crystal, space group, method, remark, result
CaScPt2Ga2, P-3m1, PET-OMAD-S (machine-learned potential), -, elastic tensor component C44 25.35 GPa; ν_VRH 0.332; longitudinal wave velocity of the polycrystalline aggregate 3.667 km s⁻¹; isotropic aggregate VS 1.838 km s⁻¹; Debye temperature derived from elastic moduli 230.6 K
CsRb2Au3Sb2, "R-3m, No. 166", HSE, -, elastic tensor component C44 9.66 GPa; ν_VRH 0.300; longitudinal wave velocity of the polycrystalline aggregate 2.002 km s⁻¹; isotropic aggregate VS 1.069 km s⁻¹; Debye temperature derived from elastic moduli 108.3 K
MnNiSe3, "R-3, No. 148", MACE-MPA-0 (machine-learned potential), not the ground state, "elastic tensor component C44 25.50 GPa; highest zone-center phonon frequency of the computed cell 191.3 cm⁻¹; energy of mixing ΔE_mix (reference states: Ni2Se3 and Mn2Se3, both in space group R-3) 11.96 meV/atom; ν_VRH 0.252; longitudinal wave velocity of the polycrystalline aggregate 3.573 km s⁻¹; isotropic aggregate VS 2.058 km s⁻¹"
Hf2Ta2CN3, P-3m1, PET-OMat-S (machine-learned potential), -, elastic tensor component C44 110.4 GPa; ν_VRH 0.283; longitudinal wave velocity of the polycrystalline aggregate 5.757 km s⁻¹; isotropic aggregate VS 3.168 km s⁻¹; Debye temperature derived from elastic moduli 468.6 K
Ta8Ni, "I4/mmm, No. 139", EAM (force field), -, elastic tensor component C44 83.99 GPa; ν_VRH 0.355; longitudinal wave velocity of the polycrystalline aggregate 3.881 km s⁻¹; isotropic aggregate VS 1.841 km s⁻¹; Debye temperature derived from elastic moduli 238.7 K
PbSn2SSe2, "Fmmm, No. 69", MACE-MPA-0 (machine-learned potential), -, elastic tensor component C44 9.71 GPa; ν_VRH 0.319; longitudinal wave velocity of the polycrystalline aggregate 3.416 km s⁻¹; isotropic aggregate VS 1.763 km s⁻¹; Debye temperature derived from elastic moduli 194.4 K
SrZn2InGa, I4mm, PET-OMat-S (machine-learned potential), -, elastic tensor component C44 16.37 GPa; ν_VRH 0.315; longitudinal wave velocity of the polycrystalline aggregate 3.499 km s⁻¹; isotropic aggregate VS 1.820 km s⁻¹; Debye temperature derived from elastic moduli 213.3 K
MgZnSiGeP4, "I-4, No. 82", r²SCAN, -, "elastic tensor component C44 59.32 GPa; highest zone-center phonon frequency of the computed cell 460.1 cm⁻¹; energy of mixing ΔE_mix (reference states: MgZnSi2P4 and MgZnGe2P4, both in space group I-4) 1.651 meV/atom; ν_VRH 0.269; longitudinal wave velocity of the polycrystalline aggregate 6.653 km s⁻¹; isotropic aggregate VS 3.740 km s⁻¹"
Sc3Ru2Al, "P4/mmm, No. 123", PET-MAD-S 1.6 (machine-learned potential), -, elastic tensor component C44 53.31 GPa; ν_VRH 0.264; longitudinal wave velocity of the polycrystalline aggregate 5.680 km s⁻¹; isotropic aggregate VS 3.214 km s⁻¹; Debye temperature derived from elastic moduli 410.9 K
Cd3Hg2S2Te3, "R3m, No. 160", PET-OMat-S (machine-learned potential), -, elastic tensor component C44 12.14 GPa; ν_VRH 0.335; longitudinal wave velocity of the polycrystalline aggregate 3.041 km s⁻¹; isotropic aggregate VS 1.513 km s⁻¹; Debye temperature derived from elastic moduli 158.6 K
Y2LuScO6, "P-6m2, No. 187", MACE-MPA-0 (machine-learned potential), -, elastic tensor component C44 71.94 GPa; ν_VRH 0.307; longitudinal wave velocity of the polycrystalline aggregate 6.393 km s⁻¹; isotropic aggregate VS 3.372 km s⁻¹; Debye temperature derived from elastic moduli 461.9 K
BaTa2O6, P-31m, MACE-MPA-0 (machine-learned potential), -, elastic tensor component C44 31.56 GPa; ν_VRH 0.301; longitudinal wave velocity of the polycrystalline aggregate 4.526 km s⁻¹; isotropic aggregate VS 2.415 km s⁻¹; Debye temperature derived from elastic moduli 318.0 K
Nb6Mn7, "R-3m, No. 166", PET-OMat-S (machine-learned potential), -, elastic tensor component C44 56.33 GPa; ν_VRH 0.362; longitudinal wave velocity of the polycrystalline aggregate 5.465 km s⁻¹; isotropic aggregate VS 2.541 km s⁻¹; Debye temperature derived from elastic moduli 351.3 K
CsPo, P63/mmc, PET-MAD-S 1.6 (machine-learned potential), -, elastic tensor component C44 6.25 GPa; ν_VRH 0.326; longitudinal wave velocity of the polycrystalline aggregate 1.942 km s⁻¹; isotropic aggregate VS 0.986 km s⁻¹; Debye temperature derived from elastic moduli 85.99 K
ZnSiO3 ilmenite, -, SevenNet-0 (machine-learned potential), -, elastic tensor component C44 18.20 GPa; ν_VRH 0.367
TaRu5Si4, "P4/mmm, No. 123", GGA-PBEsol, -, elastic tensor component C44 69.01 GPa; ν_VRH 0.345; longitudinal wave velocity of the polycrystalline aggregate 6.274 km s⁻¹; isotropic aggregate VS 3.052 km s⁻¹; Debye temperature derived from elastic moduli 435.2 K
LaPbSbO6, "P312, No. 149", SevenNet-l3i5 (machine-learned potential), -, elastic tensor component C44 49.15 GPa; ν_VRH 0.333; longitudinal wave velocity of the polycrystalline aggregate 5.116 km s⁻¹; isotropic aggregate VS 2.563 km s⁻¹; Debye temperature derived from elastic moduli 344.6 K
Y4Ag3Zn, "P4/mmm, No. 123", PET-OMat-S (machine-learned potential), -, elastic tensor component C44 33.25 GPa; ν_VRH 0.298; longitudinal wave velocity of the polycrystalline aggregate 3.956 km s⁻¹; isotropic aggregate VS 2.120 km s⁻¹; Debye temperature derived from elastic moduli 244.9 K
Fe4Pt5Pd, "P4/mmm, No. 123", PET-OMat-S (machine-learned potential), -, elastic tensor component C44 92.76 GPa; ν_VRH 0.318
Fe6ZrGe4, "R-3m, No. 166", PET-OMat-S (machine-learned potential), not the ground state, elastic tensor component C44 33.83 GPa; ν_VRH 0.304; longitudinal wave velocity of the polycrystalline aggregate 5.182 km s⁻¹; isotropic aggregate VS 2.749 km s⁻¹; Debye temperature derived from elastic moduli 383.6 K
RuIr2Co2, "P-3m1, No. 164", SevenNet-l3i5 (machine-learned potential), -, elastic tensor component C44 81.66 GPa; ν_VRH 0.332; longitudinal wave velocity of the polycrystalline aggregate 5.093 km s⁻¹; isotropic aggregate VS 2.555 km s⁻¹; Debye temperature derived from elastic moduli 362.1 K
LaPd5Ag2, "I4/mmm, No. 139", MACE-MPA-0 (machine-learned potential), -, elastic tensor component C44 45.47 GPa; ν_VRH 0.351; longitudinal wave velocity of the polycrystalline aggregate 3.775 km s⁻¹; isotropic aggregate VS 1.807 km s⁻¹; Debye temperature derived from elastic moduli 231.0 K
HfZr2Ti2N5, "I4mm, No. 107", SevenNet-l3i5 (machine-learned potential), -, elastic tensor component C44 103.9 GPa; ν_VRH 0.283; longitudinal wave velocity of the polycrystalline aggregate 7.407 km s⁻¹; isotropic aggregate VS 4.075 km s⁻¹; Debye temperature derived from elastic moduli 604.0 K
Cs2YbCl4, "I4/mmm, No. 139", r²SCAN, -, elastic tensor component C44 5.24 GPa; ν_VRH 0.300; longitudinal wave velocity of the polycrystalline aggregate 3.005 km s⁻¹; isotropic aggregate VS 1.606 km s⁻¹; Debye temperature derived from elastic moduli 163.6 K